Computed values

SnGeSi2O8 [No. 5] | r²SCAN (remark: doubtful: it includes the strain energy of another functional's geometry) | mixing energy relative to GeSiO4 and SnSiO4 in the F222 structure -2.195 meV per atom